compound & symmetry & case & method & remark & activation energy for vacancy-mediated diffusion at equilibrium, referenced to the most stable site [eV] \\
\hline
hexagonal Hf & #194 & Fe impurity & r²SCAN & this method missed its lab check on differences between solutes & 3.33 \\
W & Im-3m & dissolved Sb & optB86b-vdW on r2SCAN geometries & the same calculation in r2SCAN missed its lab check on differences between solutes & 4.66 \\